## Sb1 Sc1 Se3 [P21/m]
r2SCAN+rVV10 results
d_NN(Sb–Se): 2.64 Å
d_NN(Sc–Se): 2.70 Å

## C5 Hf4 Nb1 [R-3m]
r²SCAN results
d_NN(Nb–C): 2.27 Å
d_NN(Hf–C): 2.30 Å

## Bi1 Mg1 Zn1 [C2/m]
r2SCAN+rVV10 results
NN Zn–Zn separation: 2.39 Å
d_NN(Zn–Bi): 2.75 Å
d_NN(Mg–Zn): 2.85 Å

## I6 Mg2 Sr1 [C2/m]
r2SCAN+rVV10 results
d_NN(Mg–I): 2.91 Å
d_NN(Sr–I): 3.23 Å